Computed values

TiWO5 [Cm], (010) surface, 5.7 Å film | r²SCAN | surface energy: 0.7 J m⁻²
V$_3$GaC [Cmcm], boron atom occupying a carbon lattice site, 1 in every 6 substituted | PBEsol | electronic density of states near the Fermi level (within about 0.4 eV): 0.673 states/eV per atom
Nb11W [Immm] | GAM | electronic density of states near the Fermi level (within about 0.4 eV): 1.340 states/eV per atom
HgIn$_2$PbCl$_4$ [C2/m] | r²SCAN | electron effective mass: 0.41 m_e
(100) CaPtZnAl$_2$ surface [I4mm], 6.2 Å thick film | HSE06 (remark: doubtful: it includes the strain energy of another functional's geometry) | surface energy: 1.1 J m⁻²
HfVGe [P4/nmm] | PBEsol | electronic density of states near the Fermi level (within about 0.2 eV): 0.413 states/eV per atom
Mg$_2$Ge$_3$O$_8$ [C2/m] | PBEsol | hole effective mass (harmonic mean over directions): 2.645 m_e
dirhodium trioxide(II), selenium atom occupying an oxygen lattice site (site 1 of 2), 1 in every 24 substituted | PBEsol (remark: doubtful: it includes the strain energy of another functional's geometry) | substitutional energy: 3.6 eV
Ti$_2$Nb$_5$Mo [I4/mmm], tantalum atom occupying a niobium lattice site (8-fold site), with 4% tantalum | HSE06 | electronic density of states near the Fermi level (within about 0.4 eV): 1.115 states/eV per atom
ScPtAl [Pnma], neutral interstitial aluminum, supercell of 24 atoms | PBEsol | electronic density of states near the Fermi level (within about 0.4 eV): 0.519 states/eV per atom
Y$_2$AuSi$_2$ [P4/mbm] | HSE06 | electronic density of states near the Fermi level (within about 0.2 eV): 0.375 states/eV per atom
(100) LaPt$_3$Sb surface [I4mm], 8.3 Å thick film | HSE06 | theoretical bandgap: 0.0 eV
Ca2SF2 [P-3m1], (10-11) surface, 9.0 Å film | r²SCAN+D3(BJ) | E$_{vac}$ − E$_{CBM}$: 0.9 eV
(010) ordered Cd$_{0.8}$Hg$_{0.2}$Te surface [Cm], 4.6 Å thick film | HSE06 | ionization energy: 5.8 eV
Nb$_3$Ga$_2$C [P4$_1$32], tungsten atom occupying a niobium lattice site, 1 in every 12 substituted | rev-vdW-DF2 | theoretical E$_{LUMO}$ − E$_{HOMO}$: 0.000 eV
W3Mo2S7Se3 [Cm] | HSE06+D3(BJ) (remark: doubtful: it includes the strain energy of another functional's geometry) | formation energy: -0.9 eV per atom
TiRh$_2$Si [I4/mmm], neutral rhodium-on-titanium antisite defect, 32-atom supercell, elemental reference states | SevenNet-l3i5 (machine-learned potential) | E$_{form}$: 1.3 eV
Sn$_3$GeSSe$_7$ [P3m1], neutral missing tin atom (site 1 of 3), 48-atom supercell, elemental reference states | PET-MAD-S 1.6+D3(BJ) (machine-learned potential) | E$_{form}$: 2.7 eV
(100) Y$_5$SbBi$_4$ surface [Immm], 4.4 Å thick film | r²SCAN | theoretical smallest direct gap: 0.803 eV
MnHgSe$_2$ [P6$_3$/mmc], neutral missing mercury atom, supercell of 32 atoms | r²SCAN | electronic density of states near the Fermi level (within about 0.4 eV): 0.217 states/eV per atom | DOS spin polarization near E$_F$: 68.75 % | total magnetic moment per cell: 24 μB | largest on-site spin moment: 3.381 μB
Sm$_2$Mo$_2$C$_3$ [C2/m] | PBEsol | electronic density of states near the Fermi level (within about 0.2 eV): 2.818 states/eV per atom | DOS spin polarization near E$_F$: 84.04 % | largest on-site spin moment: 5.311 μB
Zn$_3$GaAlN$_4$ [Cc] | SevenNet-l3i5 (machine-learned potential) | formation energy: -0.3 eV per atom
Ti$_2$CO [I4$_1$/amd] | PBEsol | incompressibility: 244 GPa
(010) SnZrS$_3$ surface [Pnma], 5.5 Å thick film | HSE06 | E$_{vac}$ − E$_{CBM}$: 3.9 eV
Cu$_3$Ga$_3$SiSe$_8$ [P-4], silver atom occupying a copper lattice site (site 2 of 2), 1 in every 6 substituted | HISS | theoretical largest E$_g$ near the Fermi energy: 2.574 eV | theoretical E$_{LUMO}$ − E$_{HOMO}$: 2.574 eV
CdHg$_3$Zn$_2$S$_6$ [P3m1], neutral sulfur-on-mercury antisite defect (site 3 of 3), 36-atom supercell, elemental reference states | PET-OMat-S+D3(BJ) (machine-learned potential) | E$_{form}$: 1.8 eV
Ba6Sr2Pd [Fm-3m], neutral N interstitial, 36-atom cell | HISS | largest on-site spin moment: 0.139 μB
(100) MoAlSb surface [I4mm], 3.4 Å thick film | PBEsol | work function: 4.3 eV
FeCo$_2$NiSe$_6$ [R3], neutral missing selenium atom (site 2 of 2), supercell of 30 atoms | r²SCAN | mean outward relaxation of the nearest neighbours around the defect: 0.058 angstrom | largest host-atom relaxation distance: 0.162 angstrom
trirutile nickel tantalate, calcium atom occupying a tantalum lattice site, 1 in every 8 substituted | HISS | total magnetic moment per cell: 5 μB | largest on-site spin moment: 1.599 μB
LaIrIn$_4$ [Pmma], neutral missing iridium atom, 24-atom supercell, elemental reference states | MACE-MPA-0 (machine-learned potential) | E$_{form}$: 1.0 eV
Sr$_3$Nb$_2$O$_8$ [R-3m] | HSE06 | mean atomic volume: 16 Å3/atom